Computed values

formula  case  method  remark  result
OH adsorbed on amorphous Al2O3 with 7.2 OH per nm²  coverage 0.90 per nm², intact  ωB97M-V//r2SCAN+rVV10  not checked against measurements; one small patch, and a learned potential made the glass; the surface is metastable, as it has a lower form; at best metastable, as a reacted form is lower in r2SCAN+rVV10  binding energy to the surface (negative if bound) -0.70 eV
Ru(EtCp)2 adsorbed on bare RuO2(110)  coverage 0.85 per nm², intact  vdW-DF2  the same calculation in r2SCAN+rVV10 missed its lab check  binding energy to the surface (negative if bound) -1.37 eV
SiH3N(C(CH3)(NCH3))(CH3) adsorbed on Si-terminated MnP-type RhSi(011) (axes b < a < c)  -  rev-vdW-DF2  this method missed its lab check; some starts fell apart, so it may be short-lived  ΔE_ads (negative for stable adsorption) -1.67 eV; formation energy referenced to gas-phase CH4, NH3, SiH4 and H2 2.60 eV
H2 adsorbed on CO-precovered Rh(111) with 9.9 CO per nm²  1.01 nm² cell  rev-vdW-DF2  this method missed its lab check on clean surfaces  ΔE_ads (negative for stable adsorption) -0.14 eV
ZnEt2 adsorbed on amorphous Si3N4 with 4.3 NH2 and 4.3 NH per nm²  coverage 0.43 per nm², intact  ωB97M-V//r2SCAN+rVV10  not checked against measurements; one small patch, and a learned potential made the glass; the surface is metastable, as it has a lower form  binding energy to the surface (negative if bound) -1.08 eV
SiH3(NMe2) adsorbed on bare CoSi2(111), ending in a Si-Co-Si trilayer  coverage 0.91 per nm², intact  rev-vdW-DF2  not checked against measurements; at best metastable, as a reacted form is lower in r2SCAN+rVV10  binding energy to the surface (negative if bound) -1.02 eV
AlCl3 adsorbed on Ge(100)-(2×1), with one SH and one H on each dimer, and every SH on the same side of the row  coverage 0.78 per nm², intact  ωB97M-V//r2SCAN+rVV10  not checked against measurements; counts from the monomer, though the vapour can be largely dimers  binding energy to the surface (negative if bound) -1.29 eV
Rh(acac)(CO)2 adsorbed on Al/Rh-terminated RhAl(110)  acac: acetylacetonate  r2SCAN+rVV10//rev-vdW-DF2  the same calculation in rev-vdW-DF2 missed its lab check  ΔE_ads (negative for stable adsorption) -3.21 eV; formation energy taking Rh(s), CH4(g), H2O(g) and H2(g) as the reference states 7.77 eV
Zn(Me-amd)(C2H5) adsorbed on Ni(111)  Me-amd: N,N'-dimethylacetamidinate  RPBE//rev-vdW-DF2  the same calculation in rev-vdW-DF2 missed its lab check; some starts fell apart, so it may be short-lived  ΔE_ads (negative for stable adsorption) -0.12 eV; formation energy taking Zn(s), CH4(g), NH3(g) and H2(g) as the reference states 7.32 eV
ZrCp(NMe2)3 adsorbed on amorphous SiO2 with 4.1 Si-CH3 per nm²  coverage 0.69 per nm², intact  HSE06-D3//r2SCAN+rVV10  not checked against measurements; one small patch, and a learned potential made the glass  binding energy to the surface (negative if bound) -0.91 eV
ZrCl4 on θ-TaN(0001) with a full NH layer in place of the next N layer  coverage 1.12 per nm², intact  rev-vdW-DF2  not checked against measurements; an idealized termination  binding energy to the surface (negative if bound) -1.23 eV
WOCl4 on θ = 0.25 ML O (fcc hollows, 2×2) on Ir(111)  coverage 0.98 per nm², intact  r2SCAN+rVV10  not checked against measurements; partly dissociated, with a bond stretched by over 18%; at best metastable, as a reacted form is lower in r2SCAN+rVV10; a bond of the surface opens  binding energy to the surface (negative if bound) -2.70 eV
acetic acid adsorbed on fluorinated anatase TiO2(101), with 5.2 terminal F and 5.2 bridging F per nm²  coverage 0.86 per nm², intact  r2SCAN+rVV10  not checked against measurements  binding energy to the surface (negative if bound) -0.72 eV
Al(CH3)3* on Al-terminated θ-CuAl2(001)  -  optB88-vdW//rev-vdW-DF2  the same calculation in rev-vdW-DF2 missed its lab check  ΔE_ads (negative for stable adsorption) -1.03 eV; formation energy E_f with respect to solid aluminum and gaseous CH4 and H2 0.79 eV
atomic N adsorbed on the clean Cu2O(111) surface  coverage 0.81 per nm²  HSE06-D3//r2SCAN+rVV10  not checked against measurements; distant slab atoms move, so it may depend on the cell's size; the surface is metastable, as it has a lower form  binding energy to the surface (negative if bound) -1.75 eV; E_ads (vs. ½ N2) 3.16 eV
CH3(ads) on Mo(110) precovered with cyclopentadienyl (Cp) groups at 2.3 per nm²  1.75 nm² cell  optB88-vdW//rev-vdW-DF2  the same calculation in rev-vdW-DF2 missed its lab check on clean surfaces  ΔE_ads (negative for stable adsorption) -2.58 eV
SiH3(NMe2) adsorbed on fluorinated bixbyite In2O3(111), with 3.4 bridging F per nm²  coverage 0.56 per nm², intact  ωB97M-V//r2SCAN+rVV10  not checked against measurements; at best metastable, as a reacted form is lower in r2SCAN+rVV10; a bond of the surface opens  binding energy to the surface (negative if bound) -1.35 eV
CH2F2/Si(100)-(2×1)-H (one H bonded to each dimer atom)  coverage 0.85 per nm², intact  HSE06-D3//r2SCAN+rVV10  not checked against measurements  binding energy to the surface (negative if bound) -0.18 eV
TaF5 on bare NiSi(010), Miller indices referred to the Pnma cell with b as the short axis  coverage 0.89 per nm², intact  vdW-DF2  not checked against measurements; partly dissociated, with a bond stretched by over 18%; the thin slab distorts; counts from the monomer, though the vapour can be largely dimers; at best metastable, as a reacted form is lower in r2SCAN+rVV10  binding energy to the surface (negative if bound) -0.67 eV
BuSH adsorbed on Si0.5Ge0.5(100)-(2×1), with one H on each dimer atom  coverage 0.82 per nm², intact  ωB97M-V//r2SCAN+rVV10  not checked against measurements; one random arrangement of the alloy  binding energy to the surface (negative if bound) -0.49 eV
Hf(OMe)4 adsorbed on diamond(100)-(2×1), with one H on each dimer atom  coverage 0.99 per nm², intact  ωB97M-V//r2SCAN+rVV10  not checked against measurements; counts from the monomer, though the vapour can be largely dimers  binding energy to the surface (negative if bound) -0.65 eV
adsorbed Al(CH3CH(CH2)CH3)2[MeC(NMe)2] on the aluminum/iridium-terminated (110) surface of IrAl  Me-amd: N,N'-dimethylacetamidinate  RPBE//rev-vdW-DF2  the same calculation in rev-vdW-DF2 missed its lab check  ΔE_ads (negative for stable adsorption) 0.08 eV; formation energy taking Al(s), CH4(g), NH3(g) and H2(g) as the reference states 10.91 eV
HNMe2-adsorbed clean W(110) slab  coverage 0.88 per nm², intact  vdW-DF2  the same calculation in r2SCAN+rVV10 missed its lab check  binding energy to the surface (negative if bound) -1.04 eV
AlH(N(CH3)2)2 adsorbed on Al-terminated γ-TiAl(110)  -  r2SCAN+rVV10//rev-vdW-DF2  the same calculation in rev-vdW-DF2 missed its lab check; the slab's lower magnetic state isn't used  ΔE_ads (negative for stable adsorption) -3.15 eV; formation energy taking Al(s), CH4(g), NH3(g) and H2(g) as the reference states 1.07 eV